Calculated properties

[MACE-MPA-0 (machine-learned potential)] Zr8Cr (I4/mmm): formation energy from the elements = 0.1 eV atom⁻¹
[LDA] BaSrGa4O8 (P1) (remark: doubtful: it includes the strain energy of another functional's geometry): formation energy from the elements = -2.5 eV atom⁻¹
[GGA-PBEsol] TaW4Co4 (I4/mmm): formation energy from the elements = 0.1 eV atom⁻¹
[WC] AlRuNi2C (P4/mmm, #123) (remark: doubtful: it includes the strain energy of another functional's geometry): formation energy from the elements = -0.2 eV atom⁻¹
[GGA-PBEsol] Ta3TiO8 (I-42m, #121): formation energy from the elements = -2.6 eV atom⁻¹
[HSE] Zr2Ir2InAl (P-6m2) (remark: doubtful: it includes the strain energy of another functional's geometry): formation energy from the elements = -0.8 eV atom⁻¹
[LDA] In2AlN3 (Cm) (remark: doubtful: it includes the strain energy of another functional's geometry): formation energy from the elements = -0.6 eV atom⁻¹
[mBEEF] BaAg2SnSe4 (I-42m, #121): formation energy from the elements = -0.8 eV atom⁻¹
[HSE] FeCo2Pt3 (Cm, #8): formation energy from the elements = -0.3 eV atom⁻¹
[SevenNet-l3i5 (machine-learned potential)] Y3TiN (Pm-3m, #221): formation energy from the elements = -0.6 eV atom⁻¹
[PBEsol+D3] Ag2CdGeSe3Te (Cm) (remark: doubtful: it includes the strain energy of another functional's geometry): formation energy from the elements = -0.2 eV atom⁻¹
[GGA-PBEsol] Mn2Co3Si (P63/mmc, #194): formation energy from the elements = -0.2 eV atom⁻¹
[GGA-PBEsol] TaNbPt14 (P-1, #2): formation energy from the elements = -0.4 eV atom⁻¹
[r2SCAN+SOC] Au8Mg3 (C2/m) (remark: doubtful: it includes the strain energy of another functional's geometry): formation energy from the elements = -0.4 eV atom⁻¹
[optB88-vdW] Hf5MoIr4 (P4/mmm, #123): formation energy from the elements = -0.8 eV atom⁻¹
[HSE] Pb3SrTa2S9 (P-3m1, #164): formation energy from the elements = -0.8 eV atom⁻¹
[r²SCAN] TiTaNbCo (F-43m, #216): formation energy from the elements = 0.0 eV atom⁻¹
[r2SCAN+D3(BJ)-ATM] Ba2Cu2Cd2Te5 (C2/m, #12): formation energy from the elements = -0.9 eV atom⁻¹
[r²SCAN] In3TlAl2Sb6 (Pmm2, #25): formation energy from the elements = -0.2 eV atom⁻¹
[RPA@r2SCAN] Ni3C (P6322): formation energy from the elements = 0.1 eV atom⁻¹ [expt.: Ni3C (R-3c): formation enthalpy = 9.2 kcal/mol (298 K)]
[SCAN+rVV10] CoAlCl6 (C2/m) (remark: doubtful: it includes the strain energy of another functional's geometry): formation energy from the elements = -1.4 eV atom⁻¹
[TPSS] NaSrPbNbO6 (F-43m, #216): formation energy from the elements = -2.0 eV atom⁻¹
[HSE] In3AsSb2 (P-3m1, #164), P3m1 chemical order, 33% hetero-pairs (remark: doubtful: it includes the strain energy of another functional's geometry): formation energy from the elements = 0.0 eV atom⁻¹
[PET-OMat-S (machine-learned potential)] MgGaSbS (R3m, #160): formation energy from the elements = -0.7 eV atom⁻¹